bare InAs(110), band of the rock of CH3 bonded to Si (the highest in wavenumber of 3 such; 3 modes per cell) at the reacting site after the step SiMe3(NMe2) → SiMe3* + NMe2*, 1.6 nm² cell | rev-vdW-DF2 (remark: not checked against measurements; the product may have lower forms) | out-of-plane IR intensity per cell 44 km/mol
amorphous In-Ga-Zn oxide (In:Ga:Zn = 1:1:2), O atom (bonded to 2 In and 1 Ga; to 2 In, 1 Ga and 1 Zn without the defect; 3.42 Å from the defect) at interstitial H (charge -1; as a hydroxyl; nearest metals Ga at 2.3 Å, Zn at 2.5 Å, Ga at 2.5 Å, Ga at 2.8 Å and Zn at 3.0 Å) | r2SCAN (remark: such values missed their lab check; a learned potential made the glass; metals trap two of the electrons, and in HSE06 such forms are almost never as stable as charge +1; includes a lasting rearrangement of the glass) | C_Q (e²qQ/h) of ¹⁷O 5.05 MHz | quadrupole asymmetry parameter η 0.27
first intermediate in the aqueous cleavage of the Hf-O bond of Hf(OSiH3)2(OH)-OSiH3 (a cluster model of a silicate of Hf) by HF2⁻, 3 further explicit waters, etchant at 1 mol/L, a path on which the metal first binds the new group; at this point: with the bond whole and a new group other than water on the metal | ωB97M-V/SMD//B3LYP-D4 | Wiberg bond order between the central Hf and the leaving O 0.62 | partial charge on the central Hf from IAO population analysis 1.73 e | IAO partial charge of the leaving oxygen atom -0.98 e | Wiberg bond order of the new Hf–F bond 0.63
reaction Ni(tmeda)Cl* → Ni(tmeda)* + Cl* on Al-terminated Ni2Al3(10-11), tmeda: tetramethylethylenediamine | RPBE//rev-vdW-DF2 (remark: this method puts whole depositions too far uphill) | reaction energy relative to isolated adsorbed species, without coadsorbate interactions -0.02 eV
bimolecular gas-phase exchange Ti(CH3)2Br2 + Al(CH3)3 → Ti(CH3)3Br + Al(CH3)2Br | PW6B95-D3(BJ)//ωB97X-D3(BJ) (remark: not checked against measurements) | enthalpy of reaction at 298 K 21.2 kJ/mol
reaction Ni(tmeda)Cl2* → Ni(tmeda)Cl* + Cl* on Al/Ni-terminated NiAl(110) precovered with 6.1 Cl per nm², 1.64 nm² cell, tmeda: tetramethylethylenediamine | optB88-vdW//rev-vdW-DF2 (remark: the same calculation in rev-vdW-DF2 missed its lab check on clean surfaces' barriers; the barrier may be too high, as the path starts above the reactants' lowest state; the layer rearranges into a higher form than its reference, and a lower one may exist; the search may have missed a lower arrangement of the layer; any barrier to entering the layer is left out; no saddle was found on the path) | E_a,app along the proposed path (gas-phase reactant as reference) -1.43 eV
a-Al2O3/a-InGa3Zn2O8 stack, O vacancy (charge 0; 6.5 Å into the amorphous InGa3Zn2O8 from the interface; nearest its centre are Zn at 1.5 Å, Ga at 1.6 Å and O at 2.3 Å) in a stack | PBEsol on HSE06 geometries (remark: atoms' shifts narrowly missed their lab check; one small model of the interface) | defect-induced O 1s core-level binding energy shift (initial-state approximation, single atom at 3.3 Å from the defect centre, lower-valued of 2 groups there) -0.12 eV | defect-induced O 1s BE shift without final-state effects (one atom 3.3 Å from the defect center, higher signed value of the 2 site types there) 0.15 eV | defect-induced O 1s core-level binding energy shift (initial-state approximation, single atom at 3.4 Å from the defect centre, lower-valued of 2 groups there) -0.20 eV | defect-induced O 1s BE shift without final-state effects (one atom 3.4 Å from the defect center, higher signed value of the 2 site types there) -0.12 eV
4H-SiC (P6_3mc, #186), complex of a fluorine dopant on a carbon site and a vacancy on the carbon sublattice (FC–VC), hexagonal and quasi-cubic C sites, net spin 1 μB at charge +2 and 0 μB at charge +1, metastable configuration at charge +2 | HSE06 (remark: it has rearranged away from the named sites) | (2+/+) double donor level above the valence band 0.70 eV | (2+/+) double donor level below the conduction band 2.44 eV
bare (100)-oriented germanium surface with asymmetric dimers in a primitive (2×2) pattern, Si atom (bonded to H and 3 C) of intact adsorbed SiHMe3, θ = 0.78 nm⁻² | HSE06 ΔSCF on r2SCAN+rVV10 geometries (remark: its lab check passed, but had no case like this) | Si 2p3/2 core-level binding energy (CLBE, from the surface's pre-adsorption vacuum level, aligned to one measured peak) 105.63 eV
ordered Mg0.5Zn0.5Se (P-4m2, #115), oxygen dopant on a selenium site (OSe), ordered phase of the alloy | r2SCAN+rVV10 with HSE06 band edges | stable dopant charge state q (the only one) 0.00 e
hexagonal-phase La2O3(0001), bare, band of the La-O stretch of O bonded to La and Mo (mixed with the antisymmetric La-O stretch of O bonded to three La and Mo; the lower in wavenumber of 2 such; 2 modes per cell) at the reacting site after the step MoO2Cl2 → MoO2Cl* + Cl*, in-plane cell area of 1.2 nm² | PBEsol (remark: not checked against measurements; the product may have lower forms) | out-of-plane IR intensity per cell 0.7 km/mol
shorted capacitor of polar (Pca21) Hf0.5Zr0.5O2 (001) on Ti-ended TiN(111) and under Mo(110), 8 cation planes thick, ordered alloy, rock-salt TiN and bcc Mo strained to fit the film, abrupt single-domain model, polarization counted from cubic fluorite, polarized toward the top interface | r2SCAN+rVV10 (remark: not checked against measurements) | fraction of the bulk out-of-plane polarization retained at the center of the film 110 %
single Ni atom adsorbed on the Ir(111) surface at a biaxial tensile strain of 1.5% | RPBE (remark: not checked against measurements; functionals disagree on its spin) | activation energy for adatom hopping along the easiest direction 0.235 eV
amorphous In-Ga-O with In:Ga = 3:1, O atom (bonded to 2 In and 1 Ga; 3.37 Å from the defect) at interstitial H (charge -1; as H on metal; nearest metals In at 1.8 Å, In at 2.0 Å, Ga at 2.9 Å, In at 3.1 Å and In at 3.3 Å) | HSE06 on r2SCAN geometries (remark: such values missed their lab check; a learned potential made the glass; usually not the lowest form at this charge) | C_Q (e²qQ/h) of ¹⁷O 6.02 MHz
interstitial carbon near the interface of SiO2 on Si3N4, 1.3 Å into the amorphous SiO2 from interface 2, bonded to 1 N + 1 O + 1 Si at charge +2, bonded to 1 O + 2 Si at charge -2 | HSE06 (remark: one site in one model; the defect moves or rebonds away from this site; this method missed its lab check; includes rebonding) | Franck–Condon (vertical) transition level from charge -1 to 0, above E_v of a-Si3N4 0.23 eV | structural relaxation energy after vertical charging, q = -1 to q = 0 2.45 eV | mass-weighted displacement ΔQ between charge states 0 and -1 7.0 amu^½ Å
rutile SnO2, iron interstitial defect (Fe_i), charge state +2, 4 unpaired electrons, free-carrier scattering neglected, directionally averaged | HSE06 (partly with r2SCAN force constants) + T-matrix and Boltzmann transport (remark: the same calculation in r2SCAN missed its lab check on dopants that give free carriers; the defect's scattering is probably a little low; leaves out scattering by the defect's spin or reorientation) | κ_L at room temperature with 1 × 10¹⁷ defects/cm³ 47.7 W/m·K | lattice thermal conductivity at room temperature for a defect concentration of 1 × 10¹⁸ cm⁻³ 47.4 W/m·K | k_L (300 K, defect conc. 1e19 cm⁻³) 44.6 W/m·K | 300 K lattice thermal conductivity at a defect density of 1E20 cm-3 31.6 W/m·K | lattice thermal conductivity at room temperature for a defect concentration of 1 × 10²¹ cm⁻³ 14.1 W/m·K